{"formula": "reaction Co(acac)2* → Co(acac)* + acac* on Al/Co-terminated CoAl(110) precovered with 5.0 CH3 per nm²", "case": "1.6 nm² cell, acac: acetylacetonate", "xc": "harmonic transition-state theory on RPBE//rev-vdW-DF2", "remark": "may include the slab's own magnetism; the layer rearranges into a higher form than its reference, and a lower one may exist; getting through the layer probably has a higher barrier; only an estimate, as no saddle converged; may be too fast, as any rise to the separated fragments isn't counted; the reactant is unbound in this method, so this means little", "log₁₀ of the forward rate constant k_f (s⁻¹) at 200 °C": -1.8, "log₁₀ of the forward rate constant k_f (s⁻¹) at 300 °C": 0.6, "log₁₀ of the forward rate constant k_f (s⁻¹) at 400 °C": 2.3}